{"compound": "ordered Rb0.5K0.5H(11-20) surface", "space_group": "R-3m, no. 166", "system": "6.2 Å thick", "method": "HSE06+D3(BJ)", "ionization potential [eV]": 3.93}